DFT results

* SiOCH model surface of methylated a-SiO₂ (2.8 Si-CH₃/nm², 1.4 OH/nm²), reaction O-H* + Ru(tmm)(CO)3 → O-Ru(CO)3(tmm·H)* (Ru(tmm)(CO)3 = tricarbonyl(trimethylenemethane)ruthenium) at a full inhibitor layer of (dimethylamino)trimethylsilane (bound by SiMe3(NMe2) + H* → SiC3H9* + C2H7N; 0.7 per nm²), 1.45 nm² supercell, gas pressure 10 Pa: transition-state theory on ωB97M-V//r²SCAN+rVV10 (remark: not checked against measurements; one patch of a glass that a learned potential made; the product can fall back, so it assumes a further step that takes 1 s; the slab may have a lower form; with estimated vibrations) log10(net TOF / s⁻¹) at 150 °C, without competing reactions -18.3, log10(net TOF / s⁻¹) at 250 °C, without competing reactions -16.5, log10(net TOF / s⁻¹) at 350 °C, without competing reactions -16.1